Calculated properties

compound & symmetry & functional & result \\
\hline
Sr2IrPdIn4 & Amm2 & r²SCAN & reflectance at 450 nm 48 %; reflectance at 550 nm 46 %; reflectance at 633 nm 55 %; reflectance at 650 nm 56 % \\
Rb2YBiSe4 & P2/m & r2SCAN+rVV10 & minimum Y–Se interatomic distance 2.89 angstrom; minimum Bi–Se interatomic distance 2.95 angstrom; minimum Rb–Se interatomic distance 3.38 angstrom \\